cubic RuTiTe (F4̄3m)
functional: GGA-PBE
conduction-band effective mass: 0.65 m₀

zincblende cadmium(II) selenide, +1% strain along [110], no Poisson relaxation
functional: PBE0
computed E_g (direct): 2.002 eV
lab value: unstrained CdSe (zincblende, F-43m): band gap = 1.71 eV

orthorhombic copper dioxide (Cmcm)
functional: r²SCAN+D3(BJ)
near-Fermi-level density of states (DOS, window half-width ≈ 0.2 eV): 0.933 states/eV per atom

monoclinic Ge₂Sb₂S₅ (Cm), uniaxial strain ∥ [001]: +0.8%
functional: r2SCAN meta-GGA
b-axis length: 5.470 Å
unit-cell parameter c: 8.686 Å

rhombohedral TiTaB₂ (R3̄m)
functional: GGA-PBE
near-Fermi-level density of states (DOS, window half-width ≈ 0.2 eV): 0.370 states/eV per atom
mean magnitude of the group velocity on the Fermi surface: 6.512 10⁵ m/s

hexagonal NiBN₂ (P6̄m2)
functional: rev-vdW-DF2
ρ_calc: 3.594 g/cm³
average nearest-neighbor distance ⟨d_NN⟩: 1.639 Å
cell parameter a: 2.838 Å
⟨d⟩ from the Ni site to its 3 NNs: 1.639 Å

rhombohedral ordered Mg₀.₅Zn₀.₅O (R3̄m), uniaxial strain ∥ [11̄00]: +1%
functional: PET-OMAD-S (machine-learned potential)
strain energy: 0.734 meV atom⁻¹
uniaxial normal stress (compression negative): 2.411 GPa

perovskite VSrO₃, -0.5% isotropic strain within the (110) plane
functional: DFT-LDA
computed band gap: 0.00 eV

hexagonal molybdenum monoarsenide (P6₃/mmc), with the lattice vectors of MoP
functional: DFT-LDA
near-Fermi-level density of states (DOS, window half-width ≈ 0.2 eV): 0.423 states/eV per atom

ZrNbTi2O8 (C222)
functional: GGA-PBEsol
remark: doubtful
near-Fermi-level density of states (DOS, window half-width ≈ 0.4 eV): 0.359 states/eV per atom
spin polarisation in the vicinity of the Fermi level: 21.48 %

monoclinic H₄MnO₂BrCl (Cm), uniaxial strain ∥ [010]: +1%
functional: GGA-PBE
cell parameter a: 8.333 Å
b-axis length: 8.909 Å
unit-cell parameter c: 3.852 Å
ρ_calc: 2.491 g/cm³
average nearest-neighbor distance ⟨d_NN⟩: 1.413 Å
shortest O–X distance (X in the first shell): 0.992 Å

cubic AlAgCs₂F₆ (Fm3̄m)
functional: GGA-PBE
computed band gap: 3.52 eV